Simulation summary

Task: estimate the r²SCAN+rVV10 result for the neutral ruthenium vacancy in Th5RuSb3 [P63/mcm].
Answer: total magnetic moment difference (cell with one vacancy minus perfect cell) 0.05 μB